Computed values

Q: What does HISS give for an H interstitial defect near the Si3N4–GaN(1-100) interface (4.6 Å into the amorphous Si3N4 from interface 2, bonded to 1 N at charge +1, bonded to 1 Si at charge -1) (remark: one site in one model; one charge is only metastable; the same calculation in HSE06 missed its lab check)?
A: The trap energy ET − EV for the +1/0 transition, with respect to the GaN valence band is 6.67 eV and the trap energy ET − EV for the +1/-1 transition, with respect to the GaN valence band is 4.30 eV.

Task: estimate the HISS result for substitutional S replacing the dangling-bond N of the Ga3 back-bonded site near a SiO2–polar GaN interface (1.1 Å into the GaN from interface 2, the N face, (000-1), of GaN against SiO2) (remark: one site in one model; a metastable level in HSE06; the carrier is trapped on other atoms nearby; the same calculation in HSE06 missed its lab check).
Answer: trap energy ET − EV for the +1/0 transition, with respect to the GaN valence band 0.75 eV

Q: What does HSE06 give for F_N near the Al2O3/GaN(0001) interface (0.4 Å into the GaN from interface 1, the Ga face, (0001), of GaN against Al2O3) (remark: one site in one model; one charge is only metastable; includes a wider rearrangement of the stack; this method missed its lab check)?
A: The trap energy ET − EV for the 0/-1 transition, with respect to the GaN valence band is 3.70 eV and the trap energy ET − EV for the 0/-2 transition, with respect to the GaN valence band is 3.35 eV.